When lithium at the zinc position adjacent to an indium vacancy defect in InGaZnO4 (P2/m, monoclinic) (cation-ordered structure, In site coordinated by 6 O, average distance 2.19 Å, total magnetic moment 1 μB for q = -1 and 2 μB for q = -2, metastable configuration for q = -1) is calculated with HSE06 + one-dimensional multiphonon theory (remark: may be a broken-symmetry spin state; one charge is never the lowest (negative U); such values missed their lab check badly, and real capture can be far faster), the σn (direct multiphonon, 300 K, q = -1) is 4.1e-21 cm², the σn (direct multiphonon, 150 K, q = -1) is 4.7e-22 cm², the σn (direct multiphonon, 450 K, q = -1) is 1.8e-20 cm², the direct multiphonon electron capture coefficient at 300 K for the defect in charge state -1 is 9.5e-14 cm³/s and the thermal activation energy of σn near 300 K, electron capture at q = -1 is 0.09 eV. We ran r2SCAN + a Boltzmann size-effect model on Pd5AgP (P4/mmm) ((111) top surface, current along [1-10], single crystal with fully diffuse surfaces) (remark: not checked against measurements; its bulk resistivity comes from a calculation that missed its lab check) and found that its ρ_film (5 nm, 295 K) is 23.4 uOhm cm, its ρ_film (10 nm, 295 K) is 16.5 uOhm cm and its ρ_film (20 nm, 295 K) is 12.7 uOhm cm. We ran r2SCAN+rVV10 on polar o-ZrO2 with 12.5% of the cations replaced by Ti (σ = 0, one Zr28Ti4O64 SQS supercell, coherent polarization reversal with polar/spacer layer exchange) (remark: not checked against measurements) and found that its ΔE(reversed − initial), same dopant site occupancy is -0.7 meV per formula unit and its Ps = ΔP/2 along the c axis is 49.8 μC cm⁻². We ran PBE0-D3(BJ)/SMD//B3LYP-D4 on the aqueous cleavage of the Si-H bond of Si(SiH3)(CH3)(OH)-H (a cluster model of silicon with carbon) by F⁻ (with 3 extra explicit water molecules and 1 M etchant, via an associative route) (remark: this method missed its lab check; in ωB97M-V/SMD it lies below a neighboring minimum, so is no barrier from that side) and found that its Gibbs free energy change at 25 °C from the separated reactants to transition state 1 (Si-F bond-forming step) is 50.5 kJ/mol and its G(TS3, H transfer) − G(isolated reactants) at 25 °C is 61.8 kJ/mol. When SiH3Cl* → SiH3* + Cl* on O-precovered, Si-terminated tetragonal MoSi2(112) (12.1 O/nm²) (1.24 nm² of surface per periodic cell) is calculated with harmonic transition-state theory on RPBE//rev-vdW-DF2 (remark: the layer has a lower arrangement that the search missed; the surface itself rearranges; may include a further rebuilding of the surface), the log10 of the reactive uptake coefficient at 300 °C, excluding site blocking by the layer is -17.0. We ran RPBE on r2SCAN+rVV10 geometries on one Au atom on free-standing graphene with a six-atom hole (one ring) whose 6 rim atoms each carry one H (remark: not checked against measurements) and found that its through-sheet diffusion barrier from where the atom lands is 1.65 eV. When gold at the silicon position in beta-Si3N4 (lowest-energy structure taken separately for each charge) is calculated with DFT-r2SCAN (remark: the spin is unsure; not checked against measurements), the algebraically smallest eigenvalue of Pij, the elastic dipole tensor, in the -1 charge state with EF at the valence-band edge (positive if the crystal expands) is 7.8 eV, the middle eigenvalue of the elastic dipole tensor, charge state -1, EF at the valence band maximum (positive for lattice expansion) is 19.2 eV and the highest principal component of the elastic dipole tensor, P_max (charge state -1, Fermi level at the valence band maximum, positive for expansion of the host) is 26.5 eV. When a vacancy of As next to interstitial H in zinc-blende AlAs (F-43m) (in its lowest form at each charge) is calculated with DFT-r2SCAN (remark: not checked against measurements), the relaxation volume in charge state 0 is -16.7 Å³, the min. slope of formation energy vs. (001) biaxial tensile strain across orientational variants of the defect, charge 0 is 3 meV/%, the upper bound over defect orientations of the formation energy change per unit tensile biaxial strain in the (001) plane, defect charge 0 is 241 meV/%, the strain derivative of the defect formation energy for uniaxial stress along [110] (tensile strain positive), charge state 0, minimum over defect orientations is 2 meV/% and the highest slope of formation energy vs. tensile strain among defect orientations, uniaxial stress along [110], charge 0 is 128 meV/%.